Calculated properties

Crystal	Symmetry	Case	Functional	Remark	Result
YGe2TaO8	I-4m2	-	mTASK	-	reciprocal of the direction-averaged inverse hole effective mass 0.971 m₀
SrGaB2S3O3	P1	-	r²SCAN	-	mean density of states in a window of roughly ±0.4 eV centred on E$_F$ 0.180 states/eV per atom; maximum zone-centre phonon frequency ω$_{max}$ of the modelled cell 1366 1/cm
MnW3B8	Fmmm	-	MACE-MPA-0 (machine-learned potential)	not the ground state	volume per atom 8.5 Å³/atom
Ag2 Au2 Ca1 Si4 Sr1	C222, no. 21	-	MACE-MPA-0 (machine-learned potential)	-	isotropic shear modulus μ (Hill approximation) 34.33 GPa; aggregate Young's modulus Y (VRH) 90.11 GPa; ν$_{VRH}$ 0.312; longitudinal sound velocity v$_l$ (polycrystalline) 4.218 km s⁻¹; transverse acoustic velocity v$_T$ in polycrystalline form 2.203 km s⁻¹; θ$_D$ from elastic constants 270.6 K
Ge2 Mg1 O5 Zn2	R3m, no. 160	-	PBEsol	-	reciprocal of the direction-averaged inverse hole effective mass 5.096 m₀
Al1 N1 Ti2	R3m, no. 160	-	HSE06	-	mean density of states in a window of roughly ±0.4 eV centred on E$_F$ 0.333 states/eV per atom
Bi4 Ga5 In2 P3	R3m, no. 160	-	PET-OMat-S (machine-learned potential)	without LO-TO splitting	highest phonon wavenumber at q = 0 (without LO–TO splitting) 330 1/cm
Mg1 Se2 Zn1	P3m1, no. 156	-	WC	-	θ$_D$ from elastic constants 235.3 K
Cs1 Li2 S4 Sn2 Tl1	Cm, no. 8	-	MACE-MPA-0 (machine-learned potential)	without LO-TO splitting	highest phonon wavenumber at q = 0 (without LO–TO splitting) 418 1/cm
BaAlGaPo4	I222	-	DD-r²SCANH	-	calculated energy gap 1.22 eV
Al1 B2 P3	P3m1, no. 156	under 12 GPa pressure	SOGGA	without LO-TO splitting	highest phonon wavenumber at q = 0 (without LO–TO splitting) 795 1/cm
Co1 La1 Y1	Immm, no. 71	ε_[100] = -0.8%, uniaxial	PET-OMat-S (machine-learned potential)	-	volume per atom 26.1 Å³/atom
Ti2Ag	I4/mmm	-	HSE06	-	mean density of states in a window of roughly ±0.2 eV centred on E$_F$ 0.377 states/eV per atom; Fermi velocity averaged over the Fermi surface 5.453 10⁵ m/s
Ga1 Ge5	P$\bar{6}$m2, no. 187	-	OFR2	doubtful: it includes the strain energy of another functional's geometry	formation energy from the elements 0.41 eV/atom
Ge1 S1 Se1 Sn1	R3m, no. 160	-	PBEsol	doubtful: it relaxed to a cell whose proportions differ from the given one's by over 8%; without LO-TO splitting	highest phonon wavenumber at q = 0 (without LO–TO splitting) 204 1/cm
TaMoN2	P-6	-	PET-OMat-S (machine-learned potential)	-	elastic stiffness c44 136.5 GPa; ν$_{VRH}$ 0.331; longitudinal sound velocity v$_l$ (polycrystalline) 6.554 km s⁻¹; transverse acoustic velocity v$_T$ in polycrystalline form 3.293 km s⁻¹; θ$_D$ from elastic constants 491.9 K